Formula  Space group  Functional  Remark  Net magnetic moment [μB/atom]
CeTe3  Cmcm  revPBE+D3  in its own antiferromagnetic order  0.00
spinel cadmium ferrite  Fd-3m  PBE0  in its own antiferromagnetic order  0.00